Calculated properties

Compound; Symmetry; Case; Method; Remark; Result
zinc blende GeSi; -; substitutional W impurity at the Ge site, ordered model, charge -2, no free-carrier scattering; PBEsol (partly with r2SCAN force constants) + T-matrix and Boltzmann transport; "the same calculation in r2SCAN missed its lab check on dopants that give free carriers; from a small supercell, whose images affect the defect strongly; the real, disordered material conducts heat much less well"; "κ_lat(300 K) at a defect concentration of 1×10¹⁷ cm⁻³ 108 W/(m·K); 300 K lattice thermal conductivity at a defect density of 1E18 cm-3 102 W/(m·K); lattice thermal conductivity (LTC) with 1 × 10^19 defects/cm^3 at T = 300 K 76.4 W/(m·K); lattice heat conductivity for 1 × 10²⁰ defects per cubic centimetre at 300 K 38.0 W/(m·K); phononic thermal conductivity at 300 K with 1 × 10²¹ defects per cubic centimetre 13.4 W/(m·K)"
monoclinic Ga2O3; -; substitutional W impurity at the Ga site, charge +1, spin 1, on the Ga site with 6 O at a mean 2.00 Å, about C1 symmetry, nucleus: W with 6 O at 1.95 to 2.11 Å, part of the defect and with the most spin; r2SCAN on HSE06 geometries; -; spin density integrated over the atom's Voronoi cell 1.493 electrons
ferroelectric orthorhombic HfO2; -; substitutional Sc impurity at the Hf site paired with a substitutional N impurity at the O site, charge +1, spin 1/2, on the O site with 3 Hf at a mean 2.10 Å, about C1 symmetry; hybrid DFT (HSE06); the electron may be partly the host's own; "total hafnium spin population 0.01 electrons; total nitrogen spin population 0.78 electrons; total oxygen spin population 0.21 electrons; total scandium spin population 0.00 electrons"
TaI5(ads) → TaI4(ads) + I(ads) on Al-terminated Al3Ta(110), C2H5-precovered at 5.0 nm⁻²; -; 1.4 nm² cell; r2SCAN+rVV10//rev-vdW-DF2; "the same calculation in rev-vdW-DF2 missed its lab check on clean surfaces' barriers; the layer rearranges into a higher form than its reference, and a lower one may exist; any barrier to entering the layer is left out"; TS energy vs. gas-phase reactant -0.43 eV
[NbO(C2H3O2)(OH)2(H2O)2] in water; -; "octahedral, singlet, ligand bound by 1 carboxyl O; ligand, in any protonation state: acetate"; ωB97M-V/SMD//B3LYP-D4 with 12 explicit outer waters; -; total IAO charge on the outer water molecules 0.07 e
rutile O2Sn; P42/mnm; substitutional N impurity at the O site paired with a substitutional Ga impurity at the Sn site, charge -1, spin 1/2, about C2v symmetry, nucleus: O with 3 Sn at 2.04 to 2.09 Å, 2.71 Å from the atom with the most spin; hybrid DFT (HSE06); -; "Fermi contact hyperfine coupling a_iso of ¹⁷O 6.54 MHz; anisotropic part b of the ¹⁷O hyperfine interaction (A∥ = a_iso + 2b) -1.09 MHz; e²qQ/h for ¹⁷O 6.25 MHz; asymmetry parameter of the electric-field-gradient (EFG) tensor 0.15; spin density integrated over the atom's Voronoi cell -0.001 electrons; local s-channel spin population (PAW-sphere projection) -0.001 electrons"
amorphous phase of In-Ga-Zn-O with 2:1:3 cation stoichiometry; -; defect-free; DFT (r2SCAN); "such values missed their lab check; a learned potential made the glass"; "average magnitude of the ¹⁷O quadrupole coupling constant C_Q (mean of 7 melt-quenched structures) 3.11 MHz; mean absolute C_Q(¹⁷O), min. of 7 quenched samples 2.90 MHz; maximum over 7 quenched structures of the average absolute quadrupolar coupling C_Q for ¹⁷O 3.20 MHz; 1σ variation of the mean ¹⁷O C_Q magnitude across 7 quenched samples 0.11 MHz; average absolute ⁶⁷Zn quadrupole coupling constant C_Q over 7 quenched models 21.2 MHz; minimum mean magnitude of the ⁶⁷Zn nuclear quadrupole coupling constant C_Q over 7 quenched samples 18.9 MHz"
4H-SiC; P63mc; B on C's site next to a vacancy of Si, on the hexagonal site of C and the quasi-cubic site of Si, net spin 1 μB at charge -2 and 0 μB at charge -3; hybrid DFT (HSE06); the same atoms are lower as another defect; "(2-/3-) CTL above the VBM 2.64 eV; (2-/3-) CTL below the CBM 0.50 eV"